PBEsol run on diffusion of the Ru vacancy along the Σ5 (210)[001] symmetric tilt grain boundary in CsCl-type RuAl (remark: not checked against measurements) finished: segregation energy from the same defect in bulk RuAl (negative if bound) = -0.56 eV
scalar-relativistic r2SCAN run on Be + Re system (two neutral atoms in free space), lowest electronic state found finished: energy of the next electron configuration found above the lowest (0.15 Å apart) = 0.94 eV, energy of the next electron configuration found above the lowest (0.2 Å apart) = 0.47 eV, energy of the next electron configuration found above the lowest (0.25 Å apart) = 0.01 eV, energy of the next electron configuration found above the lowest (0.3 Å apart) = 0.68 eV, energy of the next electron configuration found above the lowest (0.9 Å apart) = 0.69 eV, energy of the next electron configuration found above the lowest (1 Å apart) = 0.13 eV
PBEsol on r2SCAN+rVV10 geometries run on unsupported 8-cation-layer HfO2 (110) slab cleaved from the monoclinic P21/c phase, bare (remark: not checked against measurements) finished: surface energy (mean of both faces) = 1.53 J/m², energy relative to the bulk monoclinic (P21/c) phase = 452.1 meV per cation, magnitude of the difference between its faces' vacuum levels = 0.00 eV
RPBE run on Ir, vacancy-assisted diffusion of substitutional Ti on Ir sites, path: the lowest for long-range travel (remark: a rival form or path lies close; the same calculation in PBEsol missed its lab check) finished: migration volume (positive if pressure raises the barrier) = 3.6 Å³, slope of the migration barrier with tensile biaxial strain in the (111) plane (minimum over orientations) = -148 meV/%, slope of the migration barrier with tensile biaxial strain in the (111) plane (maximum over orientations) = -77 meV/%, slope of the migration barrier with tensile strain under uniaxial stress along [100] (minimum over orientations) = -176 meV/%, slope of the migration barrier with tensile strain under uniaxial stress along [100] (maximum over orientations) = 57 meV/%